{"formula": "LaNi4P12", "sg": "Im-3, No. 204", "xc": "r2SCAN", "Fermi-level density of states [per eV per atom]": 0.57}
{"formula": "K2Np2VS6", "sg": "C2/m", "xc": "r²SCAN+rVV10", "magnetic moment at the Np site [Bohr magnetons]": 3.09, "magnetic moment at the V site [Bohr magnetons]": 2.22}
{"formula": "C16H30Al2N2O2", "sg": "P-1, No. 2", "xc": "r²SCAN+rVV10", "E(VB) − E(VB−1) [eV]": 0.16}
{"formula": "LiNbAs2O6", "sg": "C2, No. 5", "xc": "r2SCAN", "As–O nearest-neighbor distance [Å]": 1.77, "Nb–O nearest-neighbor distance [Å]": 1.90, "Li–O nearest-neighbor distance [Å]": 1.99}